a-HfO2 slab with 6.7 surface OH per nm², MoOCl4 adsorbed, simulation cell cross-section 1.19 nm²; transition-state theory on ωB97M-V//r2SCAN+rVV10 (remark: not checked against measurements; includes a rearrangement of the surface; one patch of a glass that a learned potential made); activation energy of non-dissociative desorption at 250 °C (Arrhenius): 2.10 eV; log10(k_des/s⁻¹) for molecular desorption at 150 °C: -7.3; log10(k_des/s⁻¹) for molecular desorption at 250 °C: -2.5; log10(k_des/s⁻¹) for molecular desorption at 350 °C: 0.8; log10(k_des/s⁻¹) for molecular desorption at 450 °C: 3.1
amorphous SiO2 with 4.1 OH per nm², bis(ethylcyclopentadienyl)ruthenium adsorbed on a full inhibitor layer of (dimethylamino)dimethyl(3,3,3-trifluoropropyl)silane (bound by SiMe2(C2H4CF3)(NMe2) + H* → SiC5H10F3* + C2H7N; 2.1 per nm²), 1.45 nm² cell, gas at 10 Pa; transition-state theory on HSE06-D3(BJ)//r2SCAN+rVV10 (remark: not checked against measurements; one patch of a glass that a learned potential made; the slab has a lower form; with estimated vibrations); log10 of the equilibrium site occupancy (fraction of sites) by the intact molecule at 250 °C, neglecting reactions: -8.2
TiN(111), with a full layer of F in the places of the next N, tetrakis(dimethylamido)hafnium adsorbed, 0.93 nm² cell; transition-state theory on r2SCAN+rVV10 (remark: not checked against measurements); log10(k_des/s⁻¹) for molecular desorption at 150 °C: 12.6